α-cristobalite SiO2(101) with 4.9 single silanols per nm², band of the rock of CH3 bonded to Si (mixed with the antisymmetric Si-C stretch of CH3 bonded to Si; the 3rd highest in wavenumber of 3 such; one mode per cell) at the reacting site before the step O-SiMe3* + BCl3 → O-BCl2* + SiMe3Cl (earlier: SiMe3(NMe2) binds at O-H and loses NMe2 as HNMe2), 1.6 nm² cell | PBEsol (remark: not checked against measurements) | absolute IR intensity A per cell (E-field perpendicular to the surface): 0.0 km/mol